DFT results

compound  case  theory  remark  result
amorphous InGaZnO$_4$ with 6.9 OH/nm²  band of the O-H stretch of hydrogen-bonded OH bonded to Ga and In (one mode per cell) at the reacting site after the step O-MoO2Cl* + H2O → O-MoO2(OH)* + HCl (earlier: MoO2Cl2 binds at O-H and loses Cl as HCl), 1.2 nm² cell  rev-vdW-DF2  one small patch, and a learned potential made the glass; the product may have lower forms  mean length of the bonds involved in the stretch 0.985 Å
(101) surface of α-cristobalite SiO$_2$ with 4.9 Q³ silanols/nm²  band of the O-H stretch of OH bonded to Si (one mode per cell) at the reacting site before the step O-SiMe3* + BCl3 → O-BCl2* + SiMe3Cl (earlier: SiMe3(NMe2) binds at O-H and loses NMe2 as HNMe2), 1.6 nm² cell  r²SCAN+rVV10  -  mean length of the bonds involved in the stretch 0.963 Å; bond-parallel Cartesian force constant k$_∥$ between the two bonded atoms 48.9 eV/Å²
β-Si$_3$N$_4$(0001) with 6.0 NH$_2$/nm² and 6.0 NH/nm²  band of the Si-N stretch of NH2 bonded to Si (mixed with the motion of the slab's own bonds; 4 modes per cell) at the reacting site before the step N-H* + HfCl4 → N-HfCl3* + HCl, 1.5 nm² cell  DFT (PBEsol)  -  mean length of the bonds involved in the stretch 1.732 Å
Si(100)-(2×1), with one H on each dimer atom  band of the C-C stretch of CH3 bonded to C (mixed with the N-C stretch of CH3 bonded to N; N-C stretch of CH2 bonded to C and N; the 2nd highest in wavenumber of 3 such; one mode per cell) at the reacting site after the step Si-H* + Hf(NEtMe)4 → Si-Hf(NEtMe)3* + HNEtMe, 1.2 nm² cell  DFT (PBEsol)  the product may have lower forms  mean length of the bonds involved in the stretch 1.521 Å
hydroxylated α-Al2O3(0001), with 15.3 bridging OH per nm²  band of the symmetric Hf-O stretch of O bonded to two Al and Hf (mixed with the skeletal bend at Al bonded to six O; bend of OH bonded to two Al and Hf; one mode per cell) at the reacting site before the step O-H* + (O)2HfCl2* → (O)3HfCl* + HCl (earlier: HfCl4 binds at O-H and loses Cl as HCl, then the grafted group loses Cl as HCl to another O-H), 1.4 nm² cell  r²SCAN+rVV10  -  mean length of the bonds involved in the stretch 1.903 Å; bond-parallel Cartesian force constant k$_∥$ between the two bonded atoms 24.4 eV/Å²; weight of the assigned motion in the band 31 %
hydroxylated monoclinic HfO2(-111), with 2.3 terminal OH and 2.3 bridging OH per nm²  band of the Si-O stretch of O bonded to Hf and Si (one mode per cell) at the reacting site after the step O-H* + Si(nPr)Cl3 → O-Si(nPr)Cl2* + HCl, 1.3 nm² cell  r²SCAN+rVV10  the product may have lower forms  mean length of the bonds involved in the stretch 1.642 Å; bond-parallel Cartesian force constant k$_∥$ between the two bonded atoms 22.6 eV/Å²